We ran r²SCAN on Ba2HgSb2 (barium mercury antimonide) [Cmc21, orthorhombic] and found that its average electron effective mass is 0.11 mₑ. When Pb2UTeO8(001) [P21/c, monoclinic] (film thickness 7.9 Å) is calculated with GGA-PBEsol, the calculated minimum direct band gap is 1.843 eV. When intermetallic Zr3Al2(100) [P42/mnm, tetragonal] (film thickness 11.4 Å) is calculated with HSE, the calculated bandgap energy is 0.00 eV. In experiments on bulk Zr3Al2 (P42/mnm), the band gap is 0 eV (metallic, no gap). We ran r²SCAN on a neutral interstitial argon atom (Ar_i) in Cu2SiSe3 [Imm2, orthorhombic] (simulation box of 30 atoms) and found that its DOS near E_F (about ±0.4 eV) is 0.105 states/eV per atom.